DFT results

1. cyclo[CH(CH2CH3)CH2CH2CH2CH2CH2] adsorbed on Mo(111): rev-vdW-DF2 (remark: this method missed its lab check) adsorption energy (negative if bound) -0.75 eV, formation energy (against CH4(g) and H2(g)) 4.25 eV
2. HNMe2 adsorbed on amorphous HfO2 with 6.7 OH per nm², coverage 0.84 per nm², intact: RPBE-D3//r2SCAN+rVV10 (remark: not checked against measurements; one small patch, and a learned potential made the glass) adsorption energy (negative if bound) -1.20 eV
3. CF2 adsorbed on non-crystalline SiO2 after drying, with strained, exposed Si atoms and 1.4 free OH per square nanometre, adsorbed without dissociation, 0.69/nm²: RPBE-D3//r2SCAN+rVV10 (remark: the same calculation in r2SCAN+rVV10 missed its lab check; one small patch, and a learned potential made the glass; the surface is metastable, as it has a lower form; at best metastable, as a reacted form is lower in r2SCAN+rVV10) adsorption energy (negative if bound) -0.30 eV
4. GeH4 on O-terminated TiN(111), with a full O layer occupying the next N layer's sites, adsorbed without dissociation, 1.08/nm²: rev-vdW-DF2 (remark: not checked against measurements; an idealized termination) adsorption energy (negative if bound) -0.19 eV
5. ZrCl4 adsorbed on bare α-Al2O3(0001), coverage 0.73 per nm², intact: ωB97M-V//r2SCAN+rVV10 (remark: not checked against measurements) adsorption energy (negative if bound) -4.51 eV
6. Ta(NMe2)5 adsorbed on Si(111), with one CH3 on each top Si atom, adsorbed without dissociation, 0.87/nm²: HSE06-D3//r2SCAN+rVV10 (remark: not checked against measurements) adsorption energy (negative if bound) -0.65 eV
7. cyclic C(CH2CH3)CH2CH2CHCHCH adsorbed on the Ru(0001) surface: RPBE//rev-vdW-DF2 (remark: the same calculation in rev-vdW-DF2 missed its lab check) adsorption energy (negative if bound) -0.40 eV, formation energy (against CH4(g) and H2(g)) 8.29 eV
8. H2O(ads) on CoSi2(111) with Si termination: optB88-vdW//rev-vdW-DF2 (remark: the same calculation in rev-vdW-DF2 missed its lab check) adsorption energy (negative if bound) -0.32 eV
9. β-Si3N4(0001) surface bearing 6.0 NH2 and 6.0 NH per nm², with adsorbed C2H2, adsorbed without dissociation, 0.67/nm²: RPBE-D3//r2SCAN+rVV10 (remark: not checked against measurements) adsorption energy (negative if bound) -0.27 eV
10. CF2 adsorbate on the clean (110) face of rutile-structured TiO2, adsorbed without dissociation, 0.87/nm²: HSE06-D3//r2SCAN+rVV10 (remark: not checked against measurements; depends on the slab's thickness) adsorption energy (negative if bound) -1.63 eV
11. HCl on Ir(111) with 5.8 preadsorbed I atoms per nm², surface cell area 1.03 nm²: RPBE//rev-vdW-DF2 (remark: the same calculation in rev-vdW-DF2 missed its lab check on clean surfaces) adsorption energy (negative if bound) 0.05 eV